{"formula": "bare (0001) surface of β-Si3N4 in a reconstructed form", "case": "one impact of a neutral 25 eV He atom, at normal incidence, lateral offsets 1.78 Å from N (0.8 Å down from the top) and 0.46 Å from Si (1.9 Å down from the top), surface at 0 K", "xc": "r2SCAN molecular dynamics", "remark": "not checked against measurements; the pseudopotentials make the closest collision's repulsion too low; one trajectory, not a mean", "kinetic energy of the reflected He [eV]": 16.52, "share of its energy that the reflected He keeps [%]": 66.1, "exit angle of the reflected He (from the normal) [degrees]": 53, "scattering angle of the reflected He (from its incident direction) [degrees]": 127}